a shorted capacitor of polar (Pca21) Hf0.5Zr0.5O2 (111) between Ru(0001) electrodes, 6 cation planes thick, ordered alloy, hcp Ru strained to fit the film, abrupt single-domain model, polarization counted from cubic fluorite, with 1/2 H added for each outermost cation at its top interface, polarized away from the top interface by r2SCAN+rVV10 (remark: not checked against measurements) => shift of the top interface's electron barrier from the stoichiometric interface's 0.08 eV
metal-ferroelectric-metal stack of (001)-oriented P4mm PbTiO3 and Pt(001) electrodes at zero bias, 17 cation planes thick, ending in PbO, fcc Pt strained to fit the film, single domain, with Ba in place of all the outermost cations at its top interface, polarized away from the top interface by RPBE on r2SCAN+rVV10 geometries (remark: not checked against measurements; an interface reacted) => shift of the top interface's electron barrier from the stoichiometric interface's 0.20 eV